Calculated properties

TiTa2Co3 (space group R-3m) by GGA-PBE => mass per unit volume 11.91 g/cm3, ΔE vs. competing phases 28 meV atom⁻¹, cohesive energy of the solid 6.38 eV atom⁻¹, density of states at the Fermi level 1.44 per eV per atom
Pb2CoWO6 (space group C2/m) by PBEsol+DMFT at 600 K, paramagnetic => max. local √⟨m_z²⟩ (DMFT) 2.89 μ_B, max. long-lived local moment mz (DMFT, PM phase) 2.9 μ_B, paramagnetic bandgap Eg calculated with DMFT 2.0 eV